First-principles data

Al3CoHf3Rh2 (P-62m) | SCAN | density of states within about 0.2 eV of the Fermi level 0.639 states/eV per atom
Hf3Ru4Zn (R-3m) | HSE06 hybrid DFT | density of states within about 0.2 eV of the Fermi level 0.379 states/eV per atom
Al2Ga2N3Sb (R3m) | MS-B86bl | density of states within about 0.2 eV of the Fermi level 0.093 states/eV per atom
1T-S2Ta (P-3m1) | r2SCAN+D3(BJ) | density of states within about 0.2 eV of the Fermi level 0.504 states/eV per atom | mean Fermi velocity 5.331 10⁵ m/s | shear modulus (Hill average) 35.10 GPa | Young's modulus (Hill average) 85.39 GPa | elastic constant C11 181.7 GPa | elastic constant C12 39.46 GPa
Ag2BaGe2 (I4/mmm), +2.4% [100] uniaxial strain, lateral dimensions fixed | MVS | density of states within about 0.2 eV of the Fermi level 0.368 states/eV per atom
As2Ba2CaCd2MgN2 (Cm) | DFT (PBEsol) | density of states within about 0.2 eV of the Fermi level 0.037 states/eV per atom
NbSn2 (I4/mmm) | DFT (PBEsol) | density of states within about 0.2 eV of the Fermi level 0.382 states/eV per atom | mean Fermi velocity 5.887 10⁵ m/s | energy relative to the Fddd structure 41.48 meV/atom
Ag3Ga3Ge2Pt (P-62m) | SCAN+rVV10 (remark: doubtful) | density of states within about 0.2 eV of the Fermi level 0.315 states/eV per atom
IrPd3 (Pm-3m) | DFT (PBEsol) (remark: doubtful) | density of states within about 0.2 eV of the Fermi level 1.387 states/eV per atom | mean Fermi velocity 3.227 10⁵ m/s
Fe2KS2 (I4/mmm) | PBEsol+SOC | density of states within about 0.2 eV of the Fermi level 0.366 states/eV per atom
Rb2CuNiCl6 (P-3m1) | revTPSS | density of states within about 0.2 eV of the Fermi level 0.478 states/eV per atom | spin polarisation near the Fermi level -97.22 % | largest spin moment on one atom 1.514 μB
Ag7Al (I4/mmm) | r2SCAN meta-GGA | density of states within about 0.2 eV of the Fermi level 0.272 states/eV per atom
CaMg (Pm-3m) | WC | density of states within about 0.2 eV of the Fermi level 0.913 states/eV per atom
Ag2STe2 (C2/m), +3% uniaxial strain parallel to [010] | HSE06 hybrid DFT | density of states within about 0.2 eV of the Fermi level 0.388 states/eV per atom
GaNa3 (P4/mmm) | DFT-LDA | density of states within about 0.2 eV of the Fermi level 0.489 states/eV per atom | mean Fermi velocity 6.926 10⁵ m/s
Ag3Cu3Sn2 (R3m), at a pressure of 3 GPa | DFT (PBEsol) | density of states within about 0.2 eV of the Fermi level 0.216 states/eV per atom